First-principles data

Calculations on the reaction N(surface) + 1/2 O2(g) → O(surface) + 1/2 N2(g) on initially bare ZrN(100) with 7.2 × 10¹⁴ N cm⁻² replaced by O (0.84 nm² cell) with RPBE//r2SCAN+rVV10 (remark: not checked against measurements) yield a mean energy change of the reaction on going from zero to this coverage of -1.65 eV. With rev-vdW-DF2//r2SCAN+rVV10, we obtain for the reaction 1/2 Br2(g) → Br(surface) on Mo(100) slab, initially bare, with Br surface coverage of 2.5 atoms per square nanometre (0.79 nm² cell) (remark: r2SCAN+rVV10 missed its lab check; r2SCAN+rVV10's magnetism here may be an artefact) a mean energy change of the reaction on going from zero to this coverage of -3.04 eV and a coverage-averaged reaction energy, 1.3 nm⁻² → this coverage of -3.12 eV. With RPBE//r2SCAN+rVV10, we obtain for the reaction HF(g) → F(surface) + 1/2 H2(g) on Au(100) slab, initially bare, with F surface coverage of 17.8 atoms per square nanometre (1.34 nm² cell) (remark: r2SCAN+rVV10 missed its lab check; a rebuilt layer, which a real surface needn't reach) a mean energy change of the reaction on going from zero to this coverage of 1.34 eV. Calculations on the reaction 1/2 Cl2(g) → Cl(surface) on Rh(100) slab, initially bare, with Cl surface coverage of 0.9 atoms per square nanometre (1.15 nm² cell) with RPBE//r2SCAN+rVV10 (remark: r2SCAN+rVV10 missed its lab check) yield a mean energy change of the reaction on going from zero to this coverage of -1.84 eV. With RPBE//r2SCAN+rVV10, we obtain for the reaction H(surface) + HF(g) → F(surface) + H2(g) on Ge(100)-(2×1), with one H on each dimer atom, after replacing 0.8 H per nm² by F (1.28 nm² cell) (remark: r2SCAN+rVV10 missed its lab check on metals) a mean energy change of the reaction on going from zero to this coverage of -0.27 eV. Calculations on the reaction O(g) → O(surface) on diamond(100)-(2×1), with one H on each dimer atom, after adsorbing 2.0 O per nm² (1.01 nm² cell) with RPBE//r2SCAN+rVV10 (remark: r2SCAN+rVV10 missed its lab check on metals; a rebuilt layer, which a real surface needn't reach) yield a mean energy change of the reaction on going from zero to this coverage of -4.14 eV. Calculations on the reaction OH(surface) + HF(g) → F(surface) + H2O(g) on hydroxylated monoclinic ZrO2(001) surface bearing 7.5 bridging OH/nm², after 1.9 OH/nm² were substituted by F (1.07 nm² cell) with HSE06//r2SCAN+rVV10 (remark: not checked against measurements) yield a mean energy change of the reaction on going from zero to this coverage of -0.51 eV and a coverage-averaged reaction energy, 0.9 nm⁻² → this coverage of -0.50 eV. With HSE06//r2SCAN+rVV10, we obtain for the reaction HCl(g) → HCl(surface, split or whole) on HCl/Y2O3(111) (bixbyite phase, coverage 6.2 nm⁻², clean starting surface) (1.94 nm² cell) (remark: not checked against measurements; a rebuilt layer, which a real surface needn't reach) a coverage-averaged reaction energy, 4.6 nm⁻² → this coverage of -0.64 eV. Calculations on the reaction HCl(g) → HCl(surface, split or whole) on GaN(10-10) with one NH2 on each top Ga and one H on each top N, after adsorption of 8.1 HCl per nm² (0.99 nm² cell) with r2SCAN+rVV10 (remark: not checked against measurements) yield a mean energy change of the reaction on going from zero to this coverage of -1.48 eV and a coverage-averaged reaction energy, 6.1 nm⁻² → this coverage of -1.35 eV. With RPBE//r2SCAN+rVV10, we obtain for the reaction NH2(surface) + HBr(g) → Br(surface) + NH3(g) on Br-for-NH2 exchanged AlN(10-10) at 1.1 per nm², with one NH2 on each top Al and one H on each top N before the exchange (0.93 nm² cell) (remark: not checked against measurements) a mean energy change of the reaction on going from zero to this coverage of -0.86 eV. With RPBE//r2SCAN+rVV10, we obtain for the reaction HCl(g) → HCl(surface, split or whole) on restructured low-cristobalite SiO2(101) carrying NH2, after uptake of 0.6 HCl nm⁻² (1.63 nm² cell) (remark: not checked against measurements; the surface is metastable, as it has a lower form) a mean energy change of the reaction on going from zero to this coverage of -0.36 eV.